TiZrMo2Si2 (#107) by DFT (PBEsol) (remark: without LO-TO splitting) → ω_max(Γ) 394 cm⁻¹
MgLaCuP2 (P3m1), -1.6% biaxial strain in the (11-20) plane by r2SCAN meta-GGA → minimum optical phonon frequency ω_min at the Γ point (imaginary modes negative) 92.22 cm⁻¹, mean high-frequency relative permittivity 12.11, direction-averaged n(0) 3.481
KSnH (#40) by r2SCAN meta-GGA → minimum optical phonon frequency ω_min at the Γ point (imaginary modes negative) 38.62 cm⁻¹
CaPbTi2O6 (Pmm2) by r2SCAN meta-GGA (remark: doubtful) → hole conductivity effective mass (directional harmonic mean) 1.385 m_0
CrReNi8 (#83) by BEEF-vdW → volume per atom 11.3 Å^3/atom
CaCuSi3 (#107) by rev-vdW-DF2 → theoretical E_gap 0.00 eV
LaCoC2 (#38) by DFT (PBEsol) → theoretical E_gap 0.00 eV
Y2InCu3 (#99) by DFT (PBEsol) (remark: without LO-TO splitting) → ω_max(Γ) 182 cm⁻¹